Simulation summary

formula  space group  method  result
Mg2MnNi3 intermetallic  #194  r2SCAN  elastic stiffness constant C13 65.99 GPa; elastic stiffness constant C33 223.5 GPa; elastic stiffness constant C44 48.28 GPa; largest on-site spin moment 3.542 μB; Poisson's ratio (Voigt–Reuss–Hill average) 0.277; polycrystalline P-wave velocity 5.900 km s⁻¹
BaPdP  P-6m2  PBEsol  elastic stiffness constant C13 42.14 GPa; elastic stiffness constant C33 109.3 GPa; elastic stiffness constant C44 28.22 GPa; Poisson's ratio (Voigt–Reuss–Hill average) 0.337; polycrystalline P-wave velocity 4.200 km s⁻¹; transverse sound velocity vt of the polycrystalline aggregate 2.082 km s⁻¹
Mn2Fe5Ni7 intermetallic  #123  PBEsol  elastic stiffness constant C13 155.6 GPa; elastic stiffness constant C33 353.2 GPa; elastic stiffness constant C44 152.9 GPa; largest on-site spin moment 2.554 μB; Poisson's ratio (Voigt–Reuss–Hill average) 0.271
TlCdF2Cl  P4mm  LDA  elastic stiffness constant C13 42.10 GPa; elastic stiffness constant C33 41.49 GPa; elastic stiffness constant C44 3.88 GPa; Poisson's ratio (Voigt–Reuss–Hill average) 0.400
BiLaO2Te  #107  PBEsol  elastic stiffness constant C13 43.77 GPa; elastic stiffness constant C33 97.53 GPa; elastic stiffness constant C44 21.75 GPa; Poisson's ratio (Voigt–Reuss–Hill average) 0.301; polycrystalline P-wave velocity 3.811 km s⁻¹; transverse sound velocity vt of the polycrystalline aggregate 2.032 km s⁻¹
Ag2NiO2Se2Sr2  #139  PBEsol  elastic stiffness constant C13 52.35 GPa; elastic stiffness constant C33 76.58 GPa; elastic stiffness constant C44 38.50 GPa; largest on-site spin moment 0.591 μB; Poisson's ratio (Voigt–Reuss–Hill average) 0.304; polycrystalline P-wave velocity 4.202 km s⁻¹
InTeS2  R-3m  PBEsol  elastic stiffness constant C13 40.41 GPa; elastic stiffness constant C33 214.2 GPa; elastic stiffness constant C44 5.44 GPa; Poisson's ratio (Voigt–Reuss–Hill average) 0.413; polycrystalline P-wave velocity 3.889 km s⁻¹; transverse sound velocity vt of the polycrystalline aggregate 1.496 km s⁻¹
MgSe3TeZn3  #156  PBEsol  elastic stiffness constant C13 34.24 GPa; elastic stiffness constant C33 102.2 GPa; elastic stiffness constant C44 17.85 GPa; Poisson's ratio (Voigt–Reuss–Hill average) 0.324; polycrystalline P-wave velocity 4.149 km s⁻¹; transverse sound velocity vt of the polycrystalline aggregate 2.118 km s⁻¹
Co4Pt3  I4/mmm  PBEsol  elastic stiffness constant C13 192.7 GPa; elastic stiffness constant C33 340.7 GPa; elastic stiffness constant C44 140.1 GPa; largest on-site spin moment 1.837 μB; Poisson's ratio (Voigt–Reuss–Hill average) 0.298; polycrystalline P-wave velocity 5.167 km s⁻¹
Sc2NiAl intermetallic  #123  PBEsol  elastic stiffness constant C13 82.29 GPa; elastic stiffness constant C33 102.7 GPa; elastic stiffness constant C44 63.43 GPa; Poisson's ratio (Voigt–Reuss–Hill average) 0.303; polycrystalline P-wave velocity 5.976 km s⁻¹; transverse sound velocity vt of the polycrystalline aggregate 3.179 km s⁻¹
Co2Ni intermetallic  #141  PBEsol  elastic stiffness constant C13 194.5 GPa; elastic stiffness constant C33 336.1 GPa; elastic stiffness constant C44 174.4 GPa; largest on-site spin moment 1.680 μB; Poisson's ratio (Voigt–Reuss–Hill average) 0.282; polycrystalline P-wave velocity 6.555 km s⁻¹
Fe5Co3Pd2 intermetallic  #123  PBEsol  elastic stiffness constant C13 179.8 GPa; elastic stiffness constant C33 268.9 GPa; elastic stiffness constant C44 123.0 GPa; largest on-site spin moment 3.048 μB; Poisson's ratio (Voigt–Reuss–Hill average) 0.314; polycrystalline P-wave velocity 5.802 km s⁻¹